PtIr3Ge2Si2 in Amm2 by r2SCAN -> density 13.97 g/cm³, mean distance to the nearest neighbour 2.486 Å, lattice constant a 3.746 Å, lattice constant b 5.990 Å, lattice constant c 10.31 Å, mean distance from the Ir site to its 6 nearest neighbours 2.530 Å
Ge3Si4 in R-3m, rhombohedral by r2SCAN -> density 3.704 g/cm³, mean distance to the nearest neighbour 2.380 Å, lattice constant a 3.912 Å, lattice constant c 67.03 Å, mean distance from the Ge site to its 4 nearest neighbours 2.403 Å